crystal  symmetry  system  functional  result
CaMg5Pt6  Cmmm  (010) surface, 19.1 Å film  hybrid DFT (HSE06)  theoretical band gap 0.00 eV
Sc4Ir7Ge6  Im-3m, #229  Ti incorporated on the Sc sublattice, 1 in 8  DFT (r2SCAN)  average DOS within approximately ±0.4 eV of the Fermi level 0.398 states/eV per atom
La3Cu  Pnma  (100) surface, 7.0 Å film  DFT (r2SCAN)  average DOS within approximately ±0.2 eV of the Fermi level 1.307 states/eV per atom
CsTe2O6  Fd-3m, #227  neutral vacancy on the Cs sublattice, 36-atom cell  mBEEF  average DOS within approximately ±0.4 eV of the Fermi level 0.075 states/eV per atom
La5Ag4  C2/m, #12  (010) face, 8.0 Å film  hybrid DFT (HSE06)  average DOS within approximately ±0.2 eV of the Fermi level 0.890 states/eV per atom
SiSSe  C2/m, #12  Bi incorporated on the Si sublattice, 1 in 12  DD-r2SCANH  theoretical largest eigenvalue gap in the neighborhood of the Fermi level 2.217 eV; theoretical occupied-unoccupied gap 1.646 eV; net spin magnetization integrated over the cell 1 Bohr magnetons; maximum local spin moment 0.273 Bohr magnetons
WMoTe4  Cmm2, #35  2D slab, 1 layer  r2SCAN+rVV10  IP 4.98 eV
CdSbO2F  P21/m, #11  2D slab, 2 layers  SevenNet-0+D3(BJ) (machine-learned potential)  cleavage energy Ecl 1.08 J/m²